First-principles data

NiSi2, (111) film, about 9 Å thick / BLYP / density of states within about 0.2 eV of the Fermi energy: 0.369 states/eV per atom
Sn, (110) film, about 10 Å thick / MS2 (remark: doubtful) / density of states within about 0.2 eV of the Fermi energy: 0.630 states/eV per atom
(100) tetragonal AgCu2Ni surface (I-4m2), film 5.5 angstroms in thickness / DFT (PBEsol) / density of states within about 0.2 eV of the Fermi energy: 0.722 states/eV per atom
(11-20) hexagonal SnTi2 surface (P6_3/mmc), film 7.0 angstroms in thickness / DFT (PBE) / density of states within about 0.2 eV of the Fermi energy: 1.285 states/eV per atom
NiSeS (P21/c), (001) surface, 11.4 Å film / DFT (PBE) / density of states within about 0.2 eV of the Fermi energy: 0.763 states/eV per atom
MoW, film with its surfaces parallel to the (010) planes, film thickness ~9 Å, {110}-oriented with respect to the parent cubic axes, Nb in place of the outermost Mo / DFT (PBEsol) / density of states within about 0.2 eV of the Fermi energy: 0.707 states/eV per atom
hexagonal NbSe2 (P6_3/mmc) / DFT (PBE) / density of states within about 0.2 eV of the Fermi energy: 0.852 states/eV per atom
RuNi, (101) film, about 8 Å thick ({111} on the underlying cubic axes), with Cu for the outermost Ni / DFT (PBE) / density of states within about 0.2 eV of the Fermi energy: 1.309 states/eV per atom